Computed values

SevenNet-0 (machine-learned potential) gives Cd3ZnSeTe3 (R3m) (-2.25% biaxial strain parallel to (10-10), zero out-of-plane strain) a softest optical mode frequency at q = 0 (negative if unstable) of 21.12 1/cm.
DFT (PBEsol) gives WFe3Si2 (P4/mmm) (uniaxial [100] strain of +0.75%) a density of states within about 0.2 eV of the Fermi energy of 0.521 states/eV per atom, a strain energy of 0.779 meV/atom and a uniaxial stress (tension positive) of 3.139 GPa.